DFT results

HSE06 gives a (010) slab of Si4 Ti3 Zr2 (P21/c, #14) (6.8-Å-thick slab) a density of states within about 0.2 eV of the Fermi energy of 0.538 states/eV per atom. HSE06 gives the (10-11) surface of BaGa3 (P63/mmc) (7.3 Å film) a work function of 3.32 eV. PBEsol predicts that Ca1 Cl1 N1 Sr1 (R3m, #160) has a calculated Eg of 1.99 eV. PET-OMAD-S (machine-learned potential) gives Ca3 Ge4 Zn2 (C2/m, #12) a heat of formation of -0.54 eV/atom. r²SCAN+rVV10 predicts that Nb1 Ti1 Zn6 (P4/mmm, #123) has a volume per atom of 14.5 Å3/atom. r²SCAN+rVV10 gives a neutral Cr vacancy in TaMo2CrN2 (P4mm) (24-atom cell) a density of states within about 0.4 eV of the Fermi energy of 0.402 states/eV per atom, a DOS spin polarization near EF of -13.00 %, a total spin magnetic moment of the cell of 5.76 Bohr magnetons and a maximum spin magnetic moment on a single atom of 2.271 Bohr magnetons. HSE06 gives a (11-20) slab of Cl1 H1 O1 Sr1 (P63mc, #186) (6.2-Å-thick slab) a γ_surf of 0.44 J/m^2. r²SCAN gives Ba1 Pb3 (R-3m, #166) a volume per atom of 34.2 Å3/atom. r²SCAN gives a neutral He_i center in Cu1 Ge1 Sr1 (P-6m2, #187) (calculated in a cell of 24 atoms) (remark: doubtful) a density of states within about 0.4 eV of the Fermi energy of 0.502 states/eV per atom. OFR2 predicts that a neutral V_Sn center in Au3 Ga1 In1 Sn1 (P21/m, #11) (24-atom supercell, elemental reference states) (remark: doubtful: it includes the strain energy of another functional's geometry) has a defect formation enthalpy ΔHf of 0.99 eV. TM gives C1 N1 S1 Tl1 (Pbcm, #57) a calculated minimum vertical band gap of 2.353 eV. r²SCAN gives a (100) slab of Mg2 Rh1 Zr1 (I4/mmm, #139) (10.7-Å-thick slab) a density of states within about 0.2 eV of the Fermi energy of 0.693 states/eV per atom.